When a S_{Se} center in Hf2Se3 (space group R-3) (16.7% S) is calculated with LDA, the DOS within ~0.4 eV of E_F is 0.435 states/eV per atom. When PtPb2 (space group I4/mcm) is calculated with WC, the DOS within ~0.4 eV of E_F is 0.497 states/eV per atom.